Simulation summary

With PBEsol on r2SCAN geometries, we obtain for Be_Rh at the (111) intrinsic stacking fault in cubic Rh in Fm-3m, cubic (remark: not checked against measurements) an E_seg at the site nearest the fault plane, negative for binding of -0.185 eV.
Calculations on Y replacing Mo at the peak of the γ-surface path for a 1/2[11-1] displacement on (112) in cubic Mo in Im-3m, cubic with r2SCAN (remark: not checked against measurements) yield an E_seg at the site nearest the fault plane, negative for binding of -0.996 eV.
Calculations on Si-site As at the (111) ESF in cubic Si in Fd-3m, cubic (charge 0, with its carrier, as in a heavily doped crystal) with r2SCAN (VASP) (remark: not checked against measurements) yield an E_seg at the site nearest the fault plane, negative for binding of 0.007 eV and a segregation energy at the lowest-energy site near the fault (negative = bound) of -0.011 eV.
Calculations on Al vacancy at an APB lying on the (111) plane in cubic Al3Sc in Pm-3m, cubic (with a shift of 1/2[1-10]) with PBEsol on rescaled r2SCAN geometries (VASP) (remark: not checked against measurements) yield an E_seg at the site nearest the fault plane, negative for binding of 0.288 eV and a segregation energy at the lowest-energy site near the fault (negative = bound) of -0.259 eV.
Calculations on Sb on Ge's site at the extrinsic stacking fault on (111) in Ge in Fd-3m (charge 0, with its carrier, as in a heavily doped crystal) with PBEsol on rescaled r2SCAN geometries (VASP) (remark: not checked against measurements) yield an E_seg at the site nearest the fault plane, negative for binding of -0.011 eV and a segregation energy at the lowest-energy site near the fault (negative = bound) of -0.048 eV.
With HSE06 on r2SCAN geometries, we obtain for Ge on N's site at the I1 stacking fault on (0001) in InN in P63mc (charge -1) (remark: not checked against measurements) a dopant segregation energy at the site closest to the fault plane, taken from the side of the polar fault with the lower dopant energy, negative values meaning segregation is favored of -0.096 eV.
Calculations on Ir replacing Ru at the peak of the γ-surface path for a 1/3[1-100] displacement on (0001) in hexagonal Ru in P63/mmc, hexagonal with RPBE on r2SCAN geometries (remark: not checked against measurements; the reference site may not be converged) yield an E_seg at the site nearest the fault plane, negative for binding of -0.065 eV.
Calculations on Sc on Si's site at the stacking fault (4,1) on (0001) in SiC in P63mc (4H polytype, Zhdanov numbers counted towards the Si face, charge -1) with r2SCAN (VASP) (remark: not checked against measurements; uncertain by about 0.005 eV from the potential step across the fault) yield an energy change on moving the guest from a bulk cubic site on its lower-energy side of the polar fault to the site nearest the fault plane (negative if bound) of 0.218 eV and an energy change on moving the guest from a bulk cubic site on its lower-energy side of the polar fault to the lowest-energy site near the fault (negative if bound) of 0.089 eV.
Calculations on Si replacing Ta at the peak of the γ-surface path for a 1/2[1-11] displacement on (110) in cubic Ta in Im-3m, cubic with PBEsol on r2SCAN geometries (remark: not checked against measurements) yield an E_seg at the site nearest the fault plane, negative for binding of -0.342 eV.
With HSE06 on r2SCAN geometries, we obtain for interstitially incorporated helium at the prismatic fault with (11-20) habit plane in hexagonal ZnO in P63mc, hexagonal (with a shift of 1/2[1-101], charge 0) (remark: not checked against measurements) a segregation energy for the most stable site in the planar fault, with negative values meaning binding of -0.727 eV.
With r2SCAN+rVV10 on rescaled rev-vdW-DF2 geometries, we obtain for Mo in place of one Co atom 0.1 Å below the Co/Si-terminated CoSi(100) surface (remark: the same calculation in rev-vdW-DF2 missed its lab check on pure metals; the slab may have a lower magnetic state) a segregation energy ΔE_seg referenced to a like site 4.3 Å beneath the surface (negative values favour this site) of -0.92 eV.
Calculations on Fe_Ga at the (111) intrinsic stacking fault in cubic GaN in F-43m, cubic (charge 0) with r2SCAN (remark: not checked against measurements) yield an E_seg at the site nearest the fault plane, negative for binding of 0.008 eV, a segregation energy at the lowest-energy site near the fault (negative = bound) of -0.003 eV and a Δγ per 1% of sites (dilute random solution estimate) of 0.2 mJ/m².